Simulation summary

Within r2SCAN+D3(BJ), Se on the Te site (site 4 of 5) in ordered Hg0.6Zn0.4Te in Cm (1 in 15) is found to have a substitution energy of -0.13 eV.

CuO in P4_2/mmc was studied in HISS, where its density of states within about 0.4 eV of the Fermi level equals 0.400 states/eV per atom.

Within GGA-PBEsol, Be on the Si site (site 2 of 2) in SiO2 in Ibam (1 in 12) is found to have a substitution energy of 6.32 eV.

Within GGA-PBEsol, a neutral P vacancy in MnVP2O8F2 in P-1 (28-atom cell, from the pure elements) is found to have a formation energy of 9.68 eV.

P on the N site (next to 6 Hf) in Hf2Ti2VN5 in R-3m (6.67% P) was studied in r2SCAN meta-GGA (remark: doubtful: the run may have ended in a false, metastable or unconverged electronic or spin state), where its net spin moment of the cell equals 0.127 μB and its largest spin moment on one atom equals 0.012 μB.

Co2VSiGe in Cmcm was studied in r2SCAN+rVV10, where its density of states within about 0.4 eV of the Fermi level equals 0.837 states/eV per atom, its spin polarisation near the Fermi level equals 6.94 % and its largest spin moment on one atom equals 2.079 μB.

Ga3Al19In2Sb24 in P3 (far pair) was studied in HISS (remark: doubtful: it includes the strain energy of another functional's geometry), where its interaction energy of the pair (negative for attraction) equals -0.004 eV.

a Ta2MoCo9(0001) slab in P-3m1 (6.2 Å film) was studied in MACE-MPA-0 (machine-learned potential), where its surface energy equals 2.59 J/m2.

Fe3Ir in Fm-3m was studied in r2SCAN meta-GGA, where its density of states within about 0.4 eV of the Fermi level equals 0.451 states/eV per atom, its spin polarisation near the Fermi level equals -24.11 % and its largest spin moment on one atom equals 3.023 μB.

Within r2SCAN meta-GGA, Ta5Rh in Cmmm is found to have a computed band gap of 0.00 eV.

Ba5SrLu4O10Te2 in I4mm was studied in GGA-PBEsol, where its formation energy equals -2.99 eV/atom.

a TaMnGe(10-10) slab in P-62m (16.7 Å film) was studied in HSE12s, where its computed band gap equals 0.00 eV.